{"formula": "TbGeO3F", "sg": "Cmc21", "xc": "r2SCAN", "remark": "4f moments left out", "magnetization M [Bohr magnetons per atom]": 0.00}